First-principles data

compound  space group  method  formation energy [eV/atom]
La<sub>3</sub>Th<sub>2</sub>Si<sub>3</sub>C  P6<sub>3</sub>/mcm, #193  r2SCAN  -0.5
Ag<sub>3</sub>TaTe<sub>4</sub>  P-43m, #215  SCAN  -0.2
PN2H  P212121  r2SCAN  -0.5
Hf<sub>2</sub>NbSi<sub>2</sub>  P4/mbm, #127  r2SCAN  -0.9
Cr<sub>8</sub>TiSn<sub>7</sub>As<sub>8</sub>O<sub>48</sub>  C2, #5  r²SCAN+U  -1.9
Sc<sub>3</sub>VO  P4/mmm, #123  r2SCAN  -1.2
KCu<sub>3</sub>Ni<sub>3</sub>Sc(P<sub>2</sub>O<sub>7</sub>)<sub>4</sub>  P2, #3  r²SCAN+U  -2.2
Li2BeO2  P21/c  r2SCAN  -2.4
Zr3Ta6C7  P-31m  PBEsol  -0.8
ErScNi  P-62m, #189  r2SCAN  -0.3
LiVO2(OH)2  C2  r²SCAN+rVV10  -1.9
Ta20N19  R-3m  r2SCAN  -1.3
SrGeTeO<sub>6</sub>  P312, #149  r2SCAN  -2.0
GeMoO<sub>4</sub>  P2<sub>1</sub>2<sub>1</sub>2, #18  r²SCAN+U  -1.9
KPd<sub>4</sub>As<sub>2</sub>  R-3m, #166  r2SCAN  -0.4
ErMgNi  P-62m  r2SCAN  -0.3